Computed values

monoclinic N2H8MnSO4F3 (P2_1/c) was studied in r2SCAN+U+rVV10, where its electrons per atom (filled shells, N 2p) equals 4.2, its band centre from the valence band top (filled shells, N 2p) equals -7.15 eV, its electrons per atom (filled shells, H 1s) equals 0.4, its band centre from the valence band top (filled shells, H 1s) equals -7.40 eV, its electrons per atom (filled shells, Mn 3d) equals 4.8 and its band centre from the valence band top (filled shells, Mn 3d) equals -3.45 eV.

Within r2SCAN, tetragonal RhFeYSi2 (I-4m2) is found to have a field gradient Vzz (Y) of -4.37 ×10²¹ V/m², a field gradient's asymmetry (Y) of 0.01, a field gradient Vzz (Fe) of 2.19 ×10²¹ V/m², a field gradient's asymmetry (Fe) of 0.01, a field gradient Vzz (Rh) of 2.06 ×10²¹ V/m² and a field gradient's asymmetry (Rh) of 0.14.